DFT results

r2SCAN run on polar orthorhombic HfO₂ [Pca2₁, orthorhombic], Mg replacing Hf next to Ti replacing Hf (Mg_Hf–Ti_Hf) finished: metastable ε(2-/-) − Ev = 0.41 eV